Computed values

compound; symmetry; functional; shear modulus [GPa]; Young's modulus [GPa]
W₂TiSi₆; C222; r²SCAN; 162; 385
iseite (Mo₃Mn₂O₈); -; r²SCAN; 62; 167